Calculated properties

With DFT (r2SCAN), we obtain for Pt$_{5}$Cu$_{2}$ [C2/c, no. 15] a CIELAB lightness L* of 85, an a* value of 1, a colour coordinate b* of 3 and a C* of 3.
With r2SCAN+rVV10 shifted to the HSE06 gap, we obtain for RbKHgSe [F$\bar{4}$3m, no. 216] a refractive index in the long-wavelength limit of 2.39, an electronic contribution to the dielectric constant of 5.72, an optical constant n at 589 nm of 2.75, an optical absorption edge at 1 μm⁻¹ (direct transitions only) of 2.75 eV, a computed excess of the optical onset over the energy gap of 0.10 eV and an optical absorption edge at 10 μm⁻¹ (direct transitions only) of 2.91 eV.
With DFT (r2SCAN), we obtain for CaYRu$_{2}$In$_{4}$ [Amm2, no. 38] a Bader volume averaged over Ca sites of 13.9 Å^3, a Bader volume averaged over Y sites of 16.8 Å^3, a Bader volume averaged over Ru sites of 24.0 Å^3 and a Bader volume averaged over In sites of 24.2 Å^3.
Calculations on TiVRu$_{2}$ [P4/mmm, no. 123] with DFT (r2SCAN) yield a resistivity–mean free path product along the worst axis of 9.39 ×10⁻¹⁶ Ω m² and a transport spin polarisation of 17 %.
With r2SCAN+rVV10, we obtain for C$_{9}$H$_{8}$N$_{2}$O [P$\bar{1}$, no. 2] a N 2p PDOS per atom integrated over occupied states of 3.6 and an occupied N 2p band centre relative to the VBM of -4.74 eV.
With DFT (r2SCAN), we obtain for LaPd$_{6}$As$_{4}$ [P$\bar{6}$m2, no. 187] an EFG V$_{zz}$ (La) of -6.38 ×10²¹ V/m², an asymmetry parameter η of the La EFG tensor of 0.00, an unsigned quadrupole coupling constant (QCC) of La of 31.8 MHz and a highest ν$_{NQR}$(La) of 6.81 MHz.
With DFT (r2SCAN), we obtain for Y3Al3Ge2 [Cmcm] an average volume per atom of 22.0 Å^3/atom.
Calculations on MoPd$_{4}$Pt$_{4}$ [I4/mmm, no. 139] with DFT (r2SCAN) yield a 400–700 nm absorption cross section per volume of a sphere in water in the small-particle limit of 8.1 μm²/μm³ and a 700–1350 nm absorption cross section per volume of a sphere in water in the small-particle limit of 2.4 μm²/μm³.
With DFT (r2SCAN), we obtain for Ag$_{3}$Cu$_{2}$F$_{7}$ [I4/mmm, no. 139] a magnetic moment of 0.00 μB/atom.
Calculations on SeO2 [P41212] with DFT (r2SCAN) yield an EFG V$_{zz}$ (Se) of -37.4 ×10²¹ V/m², an asymmetry parameter η of the Se EFG tensor of 0.69, an EFG V$_{zz}$ (O) of 14.6 ×10²¹ V/m², an asymmetry parameter η of the O EFG tensor of 0.18, an unsigned quadrupole coupling constant (QCC) of O of 9.03 MHz and a highest ν$_{NQR}$(O) of 2.69 MHz.
Calculations on Tl3FeCl6 [Cmc21] with r2SCAN+U+rVV10 yield an EFG V$_{zz}$ (Fe) of 1.82 ×10²¹ V/m² and an asymmetry parameter η of the Fe EFG tensor of 0.91.
Calculations on Sr$_{2}$ZrF$_{8}$ [C2/m, no. 12] with r2SCAN shifted to the HSE06 gap yield an optical absorption edge at 1 μm⁻¹ (direct transitions only) of 7.80 eV, a computed excess of the optical onset over the energy gap of 0.07 eV, an optical absorption edge at 10 μm⁻¹ (direct transitions only) of 8.11 eV, a direct contribution to the absorption coefficient at 589 nm of 0.00 per μm and a theoretical maximum power conversion efficiency of a 0.5 μm thick solar cell from direct absorption of 0.0 %.
Calculations on KNiUS$_{3}$ [Cmcm, no. 63] with hybrid DFT (HSE06) yield a computed direct gap E$_{g}$^dir of 1.75 eV.
Calculations on SrIn$_{5}$Al [P4/mmm, no. 123] with DFT (r2SCAN) yield a CIELAB lightness L* of 89, an a* value of 1, a colour coordinate b* of 4 and a C* of 4.
With DFT (r2SCAN), we obtain for Nb$_{2}$Si [I4/mcm, no. 140] a resistivity–mean free path product along the worst axis of 20.5 ×10⁻¹⁶ Ω m².
Calculations on Zn$_{3}$GaO$_{4}$ [I$\bar{4}$2m, no. 121] with DFT (r2SCAN) yield a resistivity–mean free path product along the worst axis of 27.7 ×10⁻¹⁶ Ω m².
Calculations on VCoAl [Cmcm, no. 63] with DFT (r2SCAN) yield an elastic constant C$_{11}$ of 276 GPa, an elastic constant C$_{12}$ of 109 GPa, an elastic constant C$_{13}$ of 109 GPa, an elastic constant C$_{22}$ of 368 GPa, an elastic constant C$_{23}$ of 77.0 GPa and an elastic constant C$_{33}$ of 346 GPa.
With r2SCAN+U, we obtain for CoPtF$_{6}$ [R$\bar{3}$, no. 148] a Co-site μ$_{spin}$ magnitude (incl. SOC) of 2.64 Bohr magnetons and a total spin magnetic moment with spin-orbit coupling of 2.99 μB per formula unit.
With DFT (r2SCAN), we obtain for Sr$_{4}$CaAu$_{2}$O$_{8}$ [I4/mmm, no. 139] an n-type DOS effective mass of 0.83 m0, a conduction band effective density of states N$_{c}$ at 300 K of 1.9e+19 cm^-3, an energy difference between the first and second conduction bands of 1.17 eV, an effective mass (holes) of 1.8 m0, a density of states effective mass of holes of 1.8 m0 and an effective density of states in the valence band at 300 K of 6e+19 cm^-3.
With r2SCAN+U+rVV10 shifted to the HSE06 gap, we obtain for Tl$_{3}$Cr$_{2}$Cl$_{9}$ [P6$_{3}$/mmc, no. 194] a refractive index in the long-wavelength limit of 2.04, an electronic contribution to the dielectric constant of 4.17, an optical constant n at 589 nm of 2.11, a static electronic birefringence of 0.025, a 589 nm birefringence of 0.032 and an Abbe number V$_{d}$ of 22.
With DFT (r2SCAN), we obtain for YbBi$_{2}$O$_{4}$Br [P4/mmm, no. 123] an unsigned quadrupole coupling constant (QCC) of O of 3.58 MHz, a highest ν$_{NQR}$(O) of 0.966 MHz, an EFG V$_{zz}$ (Br) of 5.07 ×10²¹ V/m², an asymmetry parameter η of the Br EFG tensor of 0.00, an unsigned quadrupole coupling constant (QCC) of Br of 37.8 MHz and a highest ν$_{NQR}$(Br) of 18.9 MHz.
With r2SCAN+rVV10, we obtain for VS2 [R3m] a magnetic moment of 0.00 μB/atom.
Calculations on LaAg$_{2}$Sn [Fm$\bar{3}$m, no. 225] with DFT (r2SCAN) yield a mean Bader effective charge Q$_{B}$ of La of 1.45 e, a mean Bader effective charge Q$_{B}$ of Ag of -0.54 e and a mean Bader effective charge Q$_{B}$ of Sn of -0.37 e.
Calculations on Pb2ZnCl6 [C2/c] with r2SCAN+rVV10 yield an occupied Cl 3p band centre relative to the VBM of -1.72 eV.
With r2SCAN+rVV10, we obtain for Tl$_{3}$PuCl$_{6}$ [P2$_{1}$/c, no. 14] an n-type DOS effective mass of 17 m0, a conduction band effective density of states N$_{c}$ at 300 K of 1.7e+21 cm^-3, a gap to the next-higher conduction band in the same spin channel of 0.00 eV, an energy of the opposite-spin conduction band minimum above the CBM of 1.35 eV, a density of states effective mass of holes of 19 m0 and an effective density of states in the valence band at 300 K of 2.2e+21 cm^-3.
With r2SCAN shifted to the HSE06 gap, we obtain for CeTi$_{2}$O$_{6}$ [C2/c, no. 15] an optical absorption edge at 1 μm⁻¹ (direct transitions only) of 3.24 eV, a computed excess of the optical onset over the energy gap of 0.04 eV, an optical absorption edge at 10 μm⁻¹ (direct transitions only) of 3.38 eV, a direct contribution to the absorption coefficient at 589 nm of 0.00 per μm and a theoretical maximum power conversion efficiency of a 0.5 μm thick solar cell from direct absorption of 2.6 %.
Calculations on TiTaFeRu [P4mm] with DFT (r2SCAN) yield a 400–700 nm absorption cross section per volume of a sphere in water in the small-particle limit of 8.9 μm²/μm³ and a 700–1350 nm absorption cross section per volume of a sphere in water in the small-particle limit of 4.1 μm²/μm³.
With r2SCAN+U, we obtain for BaCaVO(PO$_{4}$)$_{2}$ [P2$_{1}$/c, no. 14] an elastic constant C$_{11}$ of 132 GPa, an elastic constant C$_{12}$ of 55.9 GPa, an elastic constant C$_{13}$ of 68.7 GPa, an elastic constant C$_{22}$ of 152 GPa, an elastic constant C$_{23}$ of 66.1 GPa and an elastic constant C$_{33}$ of 127 GPa.
Calculations on Ba3 K1 S6 U1 [R-3c, rhombohedral] with r2SCAN+rVV10 yield a mean Bader effective charge Q$_{B}$ of K of 0.79 e, a mean Bader effective charge Q$_{B}$ of Ba of 1.50 e, a mean Bader effective charge Q$_{B}$ of U of 2.13 e and a mean Bader effective charge Q$_{B}$ of S of -1.24 e.
With DFT (r2SCAN), we obtain for CaCuGa$_{4}$ [Cmcm, no. 63] a Bader volume averaged over Ca sites of 13.4 Å^3, a Bader volume averaged over Cu sites of 15.5 Å^3 and a Bader volume averaged over Ga sites of 19.4 Å^3.
Calculations on TiAu4Zn [C2/m] with DFT (r2SCAN) yield a CIELAB lightness L* of 77, an a* value of 2, a colour coordinate b* of 4 and a C* of 5.
Calculations on Cs$_{4}$InSbBr$_{12}$ [P4/mmm, no. 123] with r2SCAN+rVV10 yield a Cs 5p PDOS per atom integrated over occupied states of 6.0, an occupied Cs 5p band centre relative to the VBM of -6.75 eV, an In 5s PDOS per atom integrated over occupied states of 0.9, an occupied In 5s band centre relative to the VBM of -5.27 eV, an In 5p PDOS per atom integrated over occupied states of 1.5 and a Sb 5s PDOS per atom integrated over occupied states of 1.4.